{"formula": "Zr₃GaN₂ (zirconium gallium nitride)", "sg": "#194", "case": "zinc replacing gallium, 1 in 6", "xc": "DFT (PBEsol)", "density of states N(E) averaged over approximately EF ± 0.4 eV [states/eV per atom]": 0.474}
{"formula": "KHBr₂", "sg": "#194", "case": "neutral interstitial hydrogen, 32-atom cell, from the pure elements", "xc": "WC", "remark": "doubtful: it includes the strain energy of another functional's geometry", "formation energy [eV]": 1.5}
{"formula": "Ba₃MnGe₂O₈", "sg": "#164", "case": "neutral antisite manganese on the germanium sublattice, 28-atom cell, from the pure elements", "xc": "hybrid DFT (HSE06)", "remark": "doubtful: it includes the strain energy of another functional's geometry", "formation energy [eV]": 1.9}
{"formula": "delta-Al₃Ni₂(112̄0)", "sg": "#164", "case": "4.0 Å film", "xc": "hybrid DFT (HSE06)", "remark": "doubtful: it includes the strain energy of another functional's geometry", "surface energy γ [J/m²]": 1.8}
{"formula": "InBiO2", "sg": "R-3m", "case": "Cd substituting for In, 1 in 7", "xc": "r2SCAN+rVV10+SOC", "remark": "doubtful", "ΔE_sub [eV]": 1.3}
{"formula": "Ti2AlC MAX phase", "sg": "P63/mmc", "case": "Pb substituting for Al, 5.56% Pb", "xc": "DFT (r2SCAN)", "a-axis length [Å]": 3.062, "c-axis length [Å]": 13.73, "average bond length at the dopant site (12 nearest neighbors) [Å]": 3.040, "relative variation of the volume per atom [%]": 0.609}
{"formula": "Cd5ZnS3Se3", "sg": "Cm", "case": "neutral Cd vacancy (site 4 of 5), 24-atom cell", "xc": "DFT (PBEsol)", "calculated widest band gap in the vicinity of the Fermi level [eV]": 1.016, "calculated occupied-unoccupied gap [eV]": 0.000}
{"formula": "Ba₆Ni₅O₁₅ (barium nickel oxide)", "sg": "#155", "case": "neutral vacancy on the barium sublattice (8-fold site), 26-atom cell", "xc": "DFT (PBEsol)", "M_tot per cell [μB]": 2, "max. atomic spin moment ms [μB]": 0.991}